DFT results

crystal; case; method; remark; structural relaxation energy of the q = +1 state from the atomic positions of the q = +2 state [eV]; Huang–Rhys factor S for relaxation in charge state +1 from the geometry of charge state +2
c-silicon; Bi(Si)–Clᵢ pair, net spin 0 μB at charge +2 and 1 μB at charge +1; HISS; "one charge is never the lowest (negative U); the pair isn't bound at some charges; from an extrapolated curve; such values missed their lab check"; 0.16; 10